low-cristobalite SiO₂(101) (single-silanol coverage: 4.9 nm⁻²), band of the O-H stretch of OH bonded to Si (one mode per cell) at the reacting site after the step O-H* + MoOCl4 → O-MoOCl3* + HCl, lateral cell size 1.6 nm² | r2SCAN+rVV10 (remark: the product may have lower forms) | mean length of the stretching bonds: 0.962 Å | Cartesian force constant between the bond's two atoms (along the bond): 49.7 eV/Å²